- amorphous In-Ga-Zn oxide (In:Ga:Zn = 4:1:1), O atom (bonded to 4 In; 3.38 Å from the defect) at interstitial H (charge -1; as H on metal; nearest metals In at 1.8 Å, In at 1.9 Å, Zn at 3.1 Å, In at 3.3 Å and Ga at 3.3 Å): HSE06 on r²SCAN geometries (remark: such values missed their lab check; a learned potential made the glass; usually not the lowest form at this charge; the sign means little, as η is near 1) quadrupole coupling C_Q of ¹⁷O -2.52 MHz
- Si(100)-(2×1) with one F on each dimer atom and adsorbed NH3, molecularly adsorbed at 0.85 per nm²: rev-vdW-DF2//r²SCAN+rVV10 (remark: not checked against measurements) adsorption energy (negative if bound) -0.52 eV
- α-cristobalite SiO2(101) surface with 4.9 single silanol groups per nm², band of the C-H stretch of CH2 bonded to C and N (the lower in wavenumber of 2 such; one mode per cell) at the reacting site after the step O-H* + Hf(NEtMe)4 → O-Hf(NEtMe)3* + HNEtMe, 1.6 nm² supercell: r²SCAN+rVV10 (remark: such values missed their lab check in r2SCAN+rVV10; the product may have lower forms) harmonic wavenumber 2922 cm-1, anharmonic wavenumber (Morse estimate) 2791 cm-1, harmonic wavenumber with D in place of H 2133 cm-1
- tetragonal (P42/nmc) HfO2 with W on 6.25% of the cation sites and compensating vacancies on 3.12% of the cation sites, stress-free, one quasi-random Hf29W2O64 cell: LDA (remark: the same calculation in r2SCAN+rVV10 missed its lab check; the tetragonal cell is distorted, and is tetragonal only on average; the cell is held, and may deform if free) mean static permittivity (at fixed strain) 31.9, lowest principal static permittivity (at fixed strain) 21.4, middle principal static permittivity (at fixed strain) 30.1, highest principal static permittivity (at fixed strain) 44.1